Simulation summary

r2SCAN gives LaAg8Ga4 [No. 139] a mean La Bader volume of 22.2 Å^3, a mean Ag Bader volume of 18.9 Å^3 and a mean Ga Bader volume of 15.7 Å^3.
r²SCAN+rVV10 gives Sr3Sc2Bi4 [No. 12] a main component Vzz of the EFG tensor at Sc of -2.74 ×10²¹ V/m², an asymmetry parameter of the electric field gradient at Sc of 0.61, a Sc NQCC (absolute value) of 14.6 MHz and a highest nuclear quadrupole resonance frequency of scandium of 3.00 MHz.
r2SCAN predicts that TiPt8Zn2 [No. 12] has an imaginary part of the dielectric constant due to interband transitions at 0.5 eV of 81, an imaginary part of the dielectric constant due to interband transitions at 0.75 eV of 62, an imaginary part of the dielectric constant due to interband transitions at 1 eV of 51, an imaginary part of the dielectric constant due to interband transitions at 1.25 eV of 47, an imaginary part of the dielectric constant due to interband transitions at 1.5 eV of 38 and an imaginary part of the dielectric constant due to interband transitions at 2 eV of 34.
r²SCAN+rVV10 predicts that Cs3Sm2AcTe6 [No. 12] has a hole effective mass along the a axis of 0.49 mₑ, a hole effective mass along [010] of 0.50 mₑ and a mh* (⊥ ab plane) of 2.7 mₑ.
r²SCAN+rVV10 gives Ca5Bi3F [No. 140] an energy separation between the two highest valence bands of 0.00 eV.
r2SCAN gives ordered Ba0.5Ca0.5Pt2 [No. 216] a formation energy per atom of -0.9 eV per atom.
r2SCAN predicts that Pb2(BO3)Br [No. 150] has a mean Pb Bader volume of 27.0 Å^3, a mean B Bader volume of 1.5 Å^3, a mean O Bader volume of 15.7 Å^3 and a mean Br Bader volume of 40.8 Å^3.
r2SCAN predicts that Lu2PtSi [No. 38] has a reflectance at 450 nm of 53 %, a reflectance at 550 nm of 54 %, a reflectance at 633 nm of 52 % and a reflectance at 650 nm of 52 %.
HSE06 gives K3La(PO4)2 [P21/m] a calculated direct band gap of 6.84 eV and a calculated Eg (with SOC) of 6.77 eV.
r2SCAN predicts that BaCrIO6 [No. 149] has a me* of 1.10 mₑ.
r2SCAN predicts that La2MgAl7 [No. 115] has a real part of the relative permittivity at 633 nm of -2.0 and an ε2 at 633 nm of 27.
r2SCAN predicts that SrPd4SbP2 [No. 123] has an electronic density of states N(EF) with SO coupling of 0.46 per eV per atom.
r²SCAN+rVV10 predicts that PdTcBr6 [No. 12] has a density of states effective mass for electrons of 1.6 mₑ, a CB effective density of states at 300 K of 5e+19 cm⁻³, a splitting between the lowest CB and the next like-spin CB of 0.20 eV, an effective mass (holes) of 2.7 mₑ, a hole DOS mass mdh of 6.3 mₑ and an effective density of states at the valence band edge at 300 K of 4e+20 cm⁻³.
r²SCAN+U+rVV10 predicts that CoHPO3·H2O [Pca21] has a calculated band gap of 3.5 eV.
r2SCAN predicts that SrZn2Al5 [Immm] has a shear elastic modulus of 39.0 GPa, a Young modulus of 97.8 GPa, a Poisson's ratio of 0.25, a theoretical density of 3.84 g/cm^3, a bulk modulus of elasticity of 63.9 GPa and a universal anisotropy factor AU of 0.71.
When SiO2 (quartz, P3121) is measured, the band gap is 9.0 eV (approximate). HSE06 predicts that silica (SiO2) [No. 14] has a calculated band gap of 7.6 eV.
r²SCAN+rVV10 gives TeSe2 [No. 4] a bulk-to-shear modulus ratio of 2.42, a longitudinal sound velocity vL of 2.30 km s⁻¹, a vt of 1.19 km s⁻¹, a Debye-averaged speed of sound of 1.33 km s⁻¹, a Debye temperature of 126 K and a κL,min of 0.26 W/(m K).
r²SCAN+rVV10 gives C13H16ClN3O2S [No. 2] a formation energy per atom of -0.2 eV per atom.
r2SCAN predicts that Hf3RhCu2Al3 [No. 189] has a Bader partial charge averaged over Hf sites of 1.52 e, a Bader partial charge averaged over Rh sites of -3.66 e, a Bader partial charge averaged over Cu sites of -2.36 e and a Bader partial charge averaged over Al sites of 1.27 e.
r²SCAN+rVV10 predicts that Cs2NaNpCl6 [I4/m] has an atomic volume of 32 Å³/atom.
r2SCAN predicts that K2LaTa5O15 [No. 127] has a dE_g/dP of 16.1 meV/GPa, a calculated band-gap deformation potential dE_g/d ln V of -2.91 eV, a calculated aV (lowest direct gap) of -2.30 eV and a bulk modulus of elasticity of 181 GPa.
r2SCAN predicts that SrCuCrS3 [No. 11] has a bulk-to-shear modulus ratio of 1.76, a longitudinal sound velocity vL of 5.21 km s⁻¹, a vt of 2.97 km s⁻¹, a Debye-averaged speed of sound of 3.30 km s⁻¹, a Debye temperature of 367 K and a κL,min of 0.87 W/(m K).
r²SCAN+U+rVV10 gives Cs3Cu2CdBr9 [No. 164] a main component Vzz of the EFG tensor at Cu of -0.13 ×10²¹ V/m², an asymmetry parameter of the electric field gradient at Cu of 0.00, a Cu NQCC (absolute value) of 0.684 MHz, a highest nuclear quadrupole resonance frequency of copper of 0.342 MHz, a main component Vzz of the EFG tensor at Cd of -0.65 ×10²¹ V/m² and an asymmetry parameter of the electric field gradient at Cd of 0.00.
r2SCAN predicts that Ni6In2C [Fm-3m] has a real part of the relative permittivity at 633 nm of -2.7 and an ε2 at 633 nm of 13.